Calculated properties

At the HSE06 on r2SCAN geometries level, a Ga atom (bonded to 4 O; 2.06 Å from the defect) at an O vacancy (charge +2; the missing O was bonded to 1 In, 1 Ga and 1 Zn; nearest metals Ga at 2.1 Å, In at 2.4 Å, Zn at 2.4 Å, Zn at 2.8 Å and In at 3.2 Å) in low-density amorphous InGaZnO₄ (5.24 g/cm³) (remark: such values missed their lab check; a learned potential made the glass) shows a NQCC C_Q for Ga-71 of -19.0 MHz.